Formula & Space group & Method & Electron effective mass m* [m_0] \\
\hline
CsKGe2I6 & R3m & r2SCAN & 0.32 \\
Sr2BrCl2I & P-6m2 & r2SCAN & 0.47 \\
Cd$_{4}$STe$_{3}$ & No. 215 & PBE & 0.06 \\
Cl$_{8}$Cs$_{4}$HgZn & No. 6 & r2SCAN & 0.91 \\